{"formula": "LuScSe₂ (lutetium scandium selenide)", "sg": "P6̄m2", "case": "2 + 2 superlattice", "xc": "optB88-vdW", "electronic density of states near the Fermi level (within about 0.4 eV) [states/eV per atom]": 0.467}
{"formula": "Co2AgAl", "sg": "P4/mmm", "xc": "PBEsol+SOC", "electronic density of states near the Fermi level (within about 0.4 eV) [states/eV per atom]": 1.148, "largest local spin magnetic moment μ_spin [Bohr magnetons]": 1.076, "highest atom-resolved orbital moment m_L in absolute value [Bohr magnetons]": 0.084}